KHg2BSe2S2 in Pmn21, no. 31, using the AgHg2BSe2S2 cell parameters by DFT-PBEsol => calculated bandgap energy 0.65 eV
omega-Fe in P6/mmm by r²SCAN-L => calculated bandgap energy 0.00 eV [expt.: Fe (phase not stated): band gap = 0 eV (a metal, no gap)]
Ba4Se3Te in I4/mmm, +1% uniaxial strain along [110], other dimensions held by mBEEF => calculated bandgap energy 2.59 eV
In2BBi3 in Cm by DFT-HSE06 => calculated bandgap energy 0.00 eV
wolframite-type indium tantalate, shear strain of +2.25% between the [100] and [010] directions by DFT-HSE06 => calculated bandgap energy 5.30 eV
rhombohedral Bi in R-3m, -1.6% biaxial strain in the (11-20) plane by HSE12 => calculated bandgap energy 0.00 eV [expt.: unstrained Bi (R-3m): smallest direct gap = 0.01 eV (semimetal, gap at L point, approximate)]
Ca2CuNiGe2 in P-4m2, no. 115 by MS-B86bl => calculated bandgap energy 0.00 eV
HfSn2PtS8 in C2/m by DFT-HSE06 => calculated bandgap energy 1.62 eV